1. gas-phase reaction PH2(NH2) → PH + NH3: CCSD(T)//PBE0-D3(BJ) (remark: not checked against measurements) reaction enthalpy at 298 K 184.1 kJ/mol
2. ligand redistribution CrO2Cl2(g) + AlH3(g) → CrH(O)2Cl(g) + AlH2Cl(g): PBE0-D3(BJ)//ωB97X-D3(BJ) (remark: not checked against measurements; a species has a lower, rearranged form) reaction enthalpy at 298 K -71.7 kJ/mol
3. gas-phase reaction MoCl4(NCMe)2 + SiH4 → MoHCl3(NCMe)2 + SiH3Cl, NCMe: acetonitrile: PBE0-D3(BJ) (remark: not checked against measurements) reaction enthalpy at 298 K 26.5 kJ/mol, reaction entropy at 298 K and 1 bar 20 J/(mol K)
4. ligand redistribution TiI4(g) + BCl3(g) → TiClI3(g) + BCl2I(g): PBE0-D3(BJ)//ωB97X-D3(BJ) (remark: not checked against measurements) reaction enthalpy at 298 K 19.1 kJ/mol
5. gas-phase reaction Zn(NMe2)2 + H2S → Zn(NMe2)(SH) + HNMe2: ωB97M-V//PBE0-D3(BJ) (remark: not checked against measurements) reaction enthalpy at 298 K -82.6 kJ/mol, Gibbs energy of reaction at 298 K and 1 bar -90 kJ/mol, Gibbs energy of reaction at 500 K and 1 bar -97 kJ/mol, Gibbs energy of reaction at 700 K and 1 bar -104 kJ/mol
6. gas-phase reaction CH2CHCHCHCCH → CH2CCHCHCCH + H: r²SCAN+rVV10//PBE0-D3(BJ) reaction enthalpy at 298 K 371.2 kJ/mol
7. gas-phase reaction P(NEt2)3 + NH3 → P(NH2)(NEt2)2 + HNEt2: r²SCAN-D4//PBE0-D3(BJ) (remark: not checked against measurements) reaction enthalpy at 298 K 3.9 kJ/mol
8. gas-phase reaction Al(CH3CH(CH2)CH3)2Cl → AlH(CH3CH(CH2)CH3)Cl + CH3C(CH2)CH3: ωB97M-V//PBE0-D3(BJ) in PySCF (remark: this method missed its lab check) reaction enthalpy at 298 K 111.5 kJ/mol
9. the gas-phase reaction SiCl(CH3)3 + Si(OH)(OSiH3)3 → Si(CH3)3(OSi(OSiH3)3) + HCl, second reactant: a molecular model of a lone silanol; surface modeled: silica: PW6B95-D3(BJ)//ωB97X-D3(BJ) (remark: not checked against measurements) reaction enthalpy at 298 K -21.3 kJ/mol
10. silyl-transfer reaction SiH2Cl2 + SiH4 → SiH3SiH2Cl + HCl in the gas phase: CCSD(T)//ωB97X-D3(BJ) (remark: not checked against measurements) reaction enthalpy at 298 K 96.6 kJ/mol
11. gas-phase reaction Co(tmeda)Cl2 → CoCl2 + tmeda, tmeda: tetramethylethylenediamine: optB88-vdW//PBE0-D3(BJ) (remark: not checked against measurements) reaction enthalpy at 298 K 193.3 kJ/mol
12. gas-phase reaction vtms → Si(CH3)3 + CH2CH, vtms: vinyltrimethylsilane, SiC5H12: ωB97M-V//PBE0-D3(BJ) (remark: not checked against measurements) reaction enthalpy at 298 K 426.5 kJ/mol
13. gas-phase reaction AlMe2(OiPr) + NH3 → AlMe2(NH2) + iPrOH: PBE0-D3(BJ) (remark: not checked against measurements) reaction enthalpy at 298 K 41.7 kJ/mol, reaction entropy at 298 K and 1 bar 16 J/(mol K)
14. gas-phase reaction Ta((CH3)3CN)(N(CH3)2)3 → Ta(CH3C(CH3)N)(N(CH3)2)3 + CH3: rev-vdW-DF2//PBE0-D3(BJ) (remark: not checked against measurements) reaction enthalpy at 298 K 285.5 kJ/mol
15. gas-phase reaction Zr(NEtMe)4 + H2S → Zr(NEtMe)3(SH) + HNEtMe: r²SCAN-D4//PBE0-D3(BJ) (remark: not checked against measurements) reaction enthalpy at 298 K -53.6 kJ/mol
16. the gas-phase reaction In(NEt2) → InH + EtN=CHMe: CCSD(T)//PBE0-D3(BJ) (remark: not checked against measurements) reaction enthalpy at 298 K 131.3 kJ/mol
17. formation of CH3SiCl(CH3)SiCl2CH3 from SiCl(CH3)3 and SiCl2 via gas-phase insertion: r²SCAN-D4//ωB97X-D3(BJ) reaction enthalpy at 298 K -159.5 kJ/mol
18. gas-phase reaction SiCl3(CH2CH2CH3) + SiH(OSiH3)3 → SiHCl2(CH2CH2CH3) + SiCl(OSiH3)3, second reactant: a molecular model of a hydride; surface modeled: silica: r²SCAN-D4//ωB97X-D3(BJ) (remark: not checked against measurements) reaction enthalpy at 298 K -7.7 kJ/mol
19. gas-phase reaction InMe3 + H2O → InMe2(OH) + CH4: PBE0-D3(BJ) (remark: not checked against measurements) reaction enthalpy at 298 K -66.1 kJ/mol, reaction entropy at 298 K and 1 bar -9 J/(mol K)
20. gas-phase reaction SiBr(CH3)3 → SiBr(CH3)2 + CH3: r²SCAN-D4//PBE0-D3(BJ) (remark: not checked against measurements) reaction enthalpy at 298 K 354.8 kJ/mol
21. gas-phase reaction IrO2 → IrO + O: r²SCAN-D4//PBE0-D3(BJ) (remark: not checked against measurements; spin-orbit coupling is treated only roughly) reaction enthalpy at 298 K 549.2 kJ/mol
22. gas-phase reaction NbI5 → NbI4 + I: r²SCAN-D4//PBE0-D3(BJ) (remark: not checked against measurements) reaction enthalpy at 298 K 139.8 kJ/mol
23. gas-phase reaction ZnCl(NEt2) → ZnCl(NHEt) + C2H4: ωB97M(2)//PBE0-D3(BJ) (remark: not checked against measurements) reaction enthalpy at 298 K 86.7 kJ/mol
24. ligand redistribution SiF4(g) + Al(C2H5)3(g) → SiF3CH2CH3(g) + Al(C2H5)2F(g): CCSD(T)//ωB97X-D3(BJ) (remark: not checked against measurements) reaction enthalpy at 298 K -70.8 kJ/mol
25. gas-phase reaction Al(CH3)3 + Si(OH)(OSiH3)3 → Al(OSi(OSiH3)3)(CH3)2 + CH4, second reactant: a molecular model of a lone silanol; surface modeled: silica: PBE0-D3(BJ)//ωB97X-D3(BJ) (remark: not checked against measurements; the new group bends back onto the metal, which a surface may not allow) reaction enthalpy at 298 K -177.7 kJ/mol
26. the gas-phase reaction MoOCl4 + Si(OOH)(OSiH3)3 → Mo(OOSi(OSiH3)3)(OH)Cl4, second reactant: a molecular model of a hydroperoxide; surface modeled: silica: r²SCAN-D4//ωB97X-D3(BJ) (remark: not checked against measurements) reaction enthalpy at 298 K -6.6 kJ/mol
27. the gas-phase reaction SiHCl3 → SiCl3 + H: ωB97M(2)//PBE0-D3(BJ) (remark: not checked against measurements) reaction enthalpy at 298 K 388.3 kJ/mol
28. gas-phase reaction CO → C + O: optB88-vdW//PBE0-D3(BJ) (remark: not checked against measurements) reaction enthalpy at 298 K 1088.8 kJ/mol
29. bimolecular gas-phase abstraction step H + Hf(CH3O)4 → Hf(CH3O)3(HCHO) + H2: r²SCAN-D4//ωB97X-D3(BJ) (remark: the same calculation in ωB97M-V missed its lab check on transition metals' reaction enthalpies) reaction enthalpy at 298 K -55.8 kJ/mol
30. gas-phase reaction WCp2H2 + NH3 → WCp2H(NH2) + H2: ωB97M-V//PBE0-D3(BJ) (remark: not checked against measurements) reaction enthalpy at 298 K 65.7 kJ/mol, Gibbs energy of reaction at 298 K and 1 bar 74 kJ/mol, Gibbs energy of reaction at 500 K and 1 bar 78 kJ/mol, Gibbs energy of reaction at 700 K and 1 bar 80 kJ/mol
31. gas-phase abstraction Cu(iPr-amd) + CH3 → Cu(CH3CH(CH3)NC(CH2)NCH(CH3)CH3) + CH4, iPr-amd: N,N'-diisopropylacetamidinate: ωB97M-V//ωB97X-D3(BJ) (remark: this method missed its lab check on transition metals' reaction enthalpies) reaction enthalpy at 298 K -34.4 kJ/mol, Gibbs energy of reaction at 100 °C and 1 bar -29.0 kJ/mol, Gibbs energy of reaction at 200 °C and 1 bar -27.5 kJ/mol, Gibbs energy of reaction at 300 °C and 1 bar -25.9 kJ/mol, Gibbs energy of reaction at 400 °C and 1 bar -24.3 kJ/mol
32. gas-phase reaction cyclo[C(CH3)(SiCl3)CHCHCHCH] → MeCp + SiCl3: r²SCAN-D4//PBE0-D3(BJ) (remark: not checked against measurements) reaction enthalpy at 298 K 262.4 kJ/mol